compound; symmetry; theory; remark; formation energy referenced to the Cmme phases of RbMgAuTe₂ and RbZnAuTe₂ [meV per atom]
Rb2MgZnAu2Te4; C222; BLYP+D3(BJ); doubtful: it includes the strain energy of another functional's geometry; -2.946